Computed values

1. Ru(0001) (bare) vs. AlN(0001) (top Al sites: 3/4 NH2, 1/4 NH3), initial uptake of tricarbonyl(trimethylenemethane)ruthenium after the inhibitor 3-hexyne (100 Pa; a full layer wherever it stays), precursor at 10 Pa: transition-state theory on r²SCAN+rVV10 (no better than guessing on published processes) (remark: this method missed its lab check on sticking probabilities; first steps on ideal surfaces, not a film's selectivity; this approach missed its lab check on selectivity; uptake on AlN may be too low; uptake on Ru(0001) is rough) log10 of the Ru(0001)/AlN uptake rate ratio at 150 °C -2.2, log10 of the Ru(0001)/AlN uptake rate ratio at 250 °C -2.0, log10 of the Ru(0001)/AlN uptake rate ratio at 350 °C -1.9